Calculated properties

Cd2HgSSe2 in Cm, #8 by r²SCAN -> harmonic average of the effective mass of holes over crystal directions 0.174 m_0, Voigt–Reuss–Hill shear modulus 15.21 GPa, Young's modulus (Voigt–Reuss–Hill average) 41.70 GPa, Hill-averaged Poisson ratio 0.371, longitudinal wave velocity of the polycrystalline aggregate 3.481 km/s